With r2SCAN+rVV10, we obtain for the reaction F(g) → F(surface) on (11-20) face of 4H-SiC, initially bare, after uptake of 22.4 F per square nanometre (surface area of 1.07 nm² per cell) (remark: this method missed its lab check on metals; a rebuilt layer, which a real surface needn't reach) a ΔEr averaged over coverage from 0 to this value of -5.08 eV. With ωB97M-V//ωB97X-D3(BJ), we obtain for the protolysis reaction Co(CH2CHCH2)(CO)3(g) + (CH3)3CNH2(g) → Co((CH3)3CNH)(CO)3(g) + CH3CHCH2(g) (remark: this method missed its lab check on activation energies) a Δ‡H at 298 K (triplet PES, referenced to separated reactants) of 130.8 kJ mol⁻¹. Calculations on a surface Ge atom (bonded to 3 Ge, and to Cl of the adsorbate; 0.6 Å below the adsorbate-free surface's top heavy atom) beside intact adsorbed AlCl3 on clean Ge(100)-p(2×2) with buckled dimers (θ = 0.78 nm⁻²) with HSE06 ΔSCF on r2SCAN+rVV10 geometries (remark: its lab check passed, but had no case like this; a 3p hole stands in for the 3d one) yield a Ge 3d5/2 binding energy (referenced to the vacuum level of the adsorbate-free surface, calibrated to one measured line) of 34.28 eV and a binding energy offset of the germanium 3d5/2 photoemission peak from the substrate's own peak of 0.46 eV. Calculations on the gas-phase ion-pair formation e⁻ + BMe2(CH2SiMe3) → BMe2⁺ + CH2SiMe3⁻ + e⁻ with r2SCAN-D4//ωB97X-D3(BJ) (remark: not checked against measurements) yield a 0 K thermochemical threshold energy of 9.58 eV. Calculations on the gas-phase proton-transfer reaction Hf(CH3O)(NH2)3 + NH3 → Hf(NH2)4 + CH3OH with ωB97M-V//ωB97X-D3(BJ) yield an Eckart tunneling correction factor for the highest transition state at 100 °C of 1, an Eckart tunneling correction factor for the highest transition state at 200 °C of 1, an Eckart tunneling correction factor for the highest transition state at 300 °C of 1 and an Eckart tunneling correction factor for the highest transition state at 400 °C of 1. Calculations on the reaction O-Zr(C5H5)(NMe2)2* + H2O → O-Zr(C5H5)(NMe2)(OH)* + HNMe2 (co-reactant's ligand exchange; following O-H* + ZrCp(NMe2)3 → O-Zr(C5H5)(NMe2)2* + HNMe2; the grafted Zr is bonded to two O and one OH of the surface) on hydroxylated monoclinic-phase ZrO2(001) at 7.5 bridging OH per nm² (in-plane supercell area of 1.07 nm²) with rev-vdW-DF2//r2SCAN+rVV10 (remark: r2SCAN+rVV10 missed its lab check on barriers; a higher saddle may lie on the way; the barrier may be largely the molecule's release from another site) yield an Ea (from the adsorbed state) of 0.82 eV, a barrier height measured from the separated reactants of 0.00 eV and a ΔE‡_rev (adsorbed products → TS) of 1.16 eV. Calculations on As on C's site next to N on C's site in C (Fd-3m) (charge +1, spin 1/2, about Cs symmetry, nucleus: C with 3 C at 1.48 to 1.49 Å, with the most spin) with r2SCAN on HSE06 geometries (remark: in a test radical the isotropic part was over 25% off the all-electron value) yield an isotropic ¹³C hyperfine coupling constant of 211 MHz and a b(¹³C) (where A∥ = a + 2b) of 74.5 MHz. With ωB97M-V/SMD//B3LYP-D4, we obtain for the aqueous cleavage of the Zr-O bond of Zr(OH)3-OZr(OH)3 (a cluster model of ZrO2) by acid hydrolysis with H3O⁺ (1 further explicit water, etchant at 1 mol/L, hydrolysis) (remark: this method missed its lab check; a structure keeps a stray imaginary mode; includes the metal's uptake of water; the metal may hold too few waters; with so few waters the separated reactants lie too high, so the etchant seems too reactive; forms with a further bridge, which can be much lower, were left out) a Gibbs energy change ΔG for forming the prereaction complex from the separated reactants at 25 °C of -79.0 kJ mol⁻¹.